Simulation summary

DFT-HSE06 run on ScLuAsTe (R3m) (remark: without LO-TO splitting) finished: top optical phonon = 249 cm⁻¹